DFT results

Within r2SCAN+rVV10, the reaction [C4H9S]* + HfCpCl3 → Cl* + [C4H9S]Hf(C5H5)Cl2 (HfCpCl3 = trichloro(cyclopentadienyl)hafnium) at a full inhibitor layer of butanethiol (bound by BuSH + OH* → C4H9S* + H2O; 3.3 per nm²), less one molecule per cell, on amorphous HfO₂ surface with an OH density of 6.7 nm⁻² (1.19 nm² cell) (remark: an unconfirmed saddle; one patch of a glass that a learned potential made) is found to have a Bader charge of the reacting S atom at the transition state of -0.70 e and a Bader charge of the reacting Cl atom at the transition state of -0.71 e. Within r2SCAN+rVV10, the reaction [C2H5S2]* + Ru(tmm)(CO)3 → [C2H5S2]Ru(tmm)(CO)2* + CO (Ru(tmm)(CO)3 = tricarbonyl(trimethylenemethane)ruthenium) at a full inhibitor layer of 1,2-ethanedithiol (bound by ethanedithiol + NH2* → C2H5S2* + NH3; 3.4 per nm²) on amorphous Si₃N₄ with 4.3 NH₂ and 4.3 NH per 100 Å² of surface (1.16 nm² cell) (remark: an unconfirmed saddle; one patch of a glass that a learned potential made; the reference layer relaxed to a lower form; the slab has a lower form) is found to have a Bader charge of the reacting S atom at the transition state of 0.01 e, a Bader charge of the reacting Ru atom at the transition state of 0.84 e and a Bader charge of the reacting C atom at the transition state of 1.12 e.